DFT results

LuGaAl₂O₆ (space group R3m)
functional: DFT (LDA)
ΔHf: -3.13 eV/atom

ZrGaZn₂ (space group I4/mmm)
functional: DFT (r2SCAN)
ΔHf: -0.24 eV/atom

Zr2S2SeTe (space group P3m1)
functional: optB88-vdW
ΔHf: -1.51 eV/atom

ordered Ba₀.₅Sr₀.₅PdZn (space group P3̄m1)
functional: hybrid DFT (HSE06)
ΔHf: -0.61 eV/atom

Ir₂CuZn₄ (space group Cmmm)
functional: BLYP
remark: doubtful: it includes the strain energy of another functional's geometry
ΔHf: -0.22 eV/atom

Sn₂BO₃Br (space group P321)
functional: mBEEF
ΔHf: -1.73 eV/atom

MgCdHgZnSe4 (space group Pm)
functional: hybrid DFT (HSE06)
ΔHf: -0.83 eV/atom

Cs₃Ag₃P₂ (space group R3̄m)
functional: PBEsol+D3
ΔHf: -0.37 eV/atom

SiSe2F5 (space group C2/m)
functional: GAM
remark: doubtful: it includes the strain energy of another functional's geometry
ΔHf: -2.17 eV/atom

Mo₂NiRh (space group Cmmm)
functional: DFT (LDA)
ΔHf: -0.09 eV/atom

La₂Y₂O₄TeSe (space group Amm2)
functional: DFT (PBEsol)
ΔHf: -3.07 eV/atom

C₂CuN₂S₂ (space group P2₁/c)
functional: HSE06+D3(BJ)
ΔHf: 0.27 eV/atom

AuCu₄In (space group P3m1)
functional: DFT (r2SCAN)
ΔHf: 0.18 eV/atom

HfSnSe2Te2 (space group Pm)
functional: HSE06+D3(BJ)
ΔHf: -0.72 eV/atom

Li₂BaS₂ (space group P3̄m1)
functional: DFT (r2SCAN)
ΔHf: -1.85 eV/atom

SrZnCdF6 (space group P312)
functional: SevenNet-0 (machine-learned potential)
ΔHf: -2.78 eV/atom